First-principles data

compound; space group; system; functional; refractive index n at 589 nm (below the direct band gap); optical birefringence at λ = 589 nm (provided ħω is below the direct bandgap)
Tl₃PaF₈; Pm-3m; gap: HSE06, wavelength: 589, thickness: 500; r2SCAN with independent particles and HSE06's gap, at 589 nm; 1.81; 0.000